DFT results

rev-vdW-DF2 gives LaCu<sub>2</sub>Ge<sub>2</sub>(100) (space group I4/mmm, #139) (8.5-Å-thick slab) an electronic DOS in a window of about ±0.2 eV centered on the Fermi energy of 0.542 states/eV per atom.